* BaCu2GaSe4 in No. 121: r2SCAN DOS near E_F (about ±0.4 eV) 0.389 states/eV per atom
* Zn2SiF8 in No. 12, (010)-oriented surface, 9.7 Å thick film: PBEsol γ_surf 0.4 J/m^2
* Nb2PtPd9 in P4/mmm, neutral Pt-on-Nb antisite, 24-atom cell: rMS-RPBEl DOS near E_F (about ±0.4 eV) 0.732 states/eV per atom
* pyrite-type PtO2, (001)-oriented surface, 9.8 Å thick film: vdW-DF3-opt2 conduction band minimum below the vacuum level 6.7 eV
* NbWMo14 in No. 123, neutral vacancy on the Mo sublattice (site 5 of 5), relative to the pure elements, supercell of 32 atoms: SevenNet-l3i5 (machine-learned potential) defect formation energy 3.1 eV
* Mg2Zn2S3Se in R3m, Al substituting for Zn (next to 4 S), 1 in 8: HSE06 calculated largest gap near E_F 2.670 eV, calculated gap between the highest occupied and lowest unoccupied levels 0.000 eV
* La6In2Al in P-62m: PBEsol (remark: without LO-TO splitting) ω_max(Γ) 255 cm⁻¹
* In3As2Sb in No. 36, (110)-oriented surface, 4.3 Å thick film: MACE-MPA-0 (machine-learned potential) γ_surf 0.4 J/m^2
* CuInSn in No. 166: HSE06 calculated VBM–CBM gap 0.0 eV
* ZrNiGe2 in No. 129, neutral Zr on the Ni site, 32 atoms per supercell: BLYP DOS near E_F (about ±0.4 eV) 0.540 states/eV per atom
* TiAl12 in No. 204: PBEsol bulk modulus B 85 GPa
* rock-salt ThN in Fm-3m, (001) surface, 12.8 Å film: PBEsol work function 1.8 eV; vs experimental value: ThN (Fm-3m): work function 3.1 eV
* rutile MgF2, (110)-oriented surface, 9.8 Å thick film: r2SCAN+D4 γ_surf 0.9 J/m^2
* Th3N4 in No. 166, neutral vacancy on the Th sublattice (6-fold site), 28 atoms per supercell: r2SCAN calculated gap between the highest occupied and lowest unoccupied levels 0.000 eV
* Ta2WTiC4 in No. 119, (100)-oriented surface, 11.0 Å thick film: r2SCAN+SOC work function 3.7 eV
* TaTi3C4 in Pm-3m, neutral Ta vacancy, 32-atom cell: HSE06 DOS near E_F (about ±0.4 eV) 0.183 states/eV per atom
* PtPd2Au in R-3m, (11-20) surface, 11.1 Å film: PET-OMAD-S (machine-learned potential) γ_surf 1.8 J/m^2
* VWMoMn in No. 216, Ti atom occupying a vanadium lattice site, site fraction 1/8: rSCAN (remark: doubtful: it includes the strain energy of another functional's geometry) energy of substitution -1.4 eV
* RuInO4 in No. 13: MACE-MPA-0 (machine-learned potential) (remark: not the ground state; without LO-TO splitting) ω_max(Γ) 632 cm⁻¹
* Sr2CuO2ClBr in I4mm: SCAN+rVV10 DOS near E_F (about ±0.4 eV) 0.126 states/eV per atom
* Ta3Al2C in No. 213, S atom occupying a C lattice site, site fraction 1/4: r2SCAN energy of substitution 0.7 eV
* K2MnF5 in No. 123: HSE06 (remark: not the ground state; doubtful: two programs disagree under PBEsol) elastic tensor component C33 95.98 GPa, Poisson's ratio (Voigt–Reuss–Hill average) 0.336
* Ca2Pd3Sb in No. 194, (10-10)-oriented surface, 14.5 Å thick film: HSE12s work function 2.8 eV
* Co2Pt2NiAl, (110)-oriented slab, ≈8-Å-thick layer: PBEsol net magnetic moment μ 0.6 μB/atom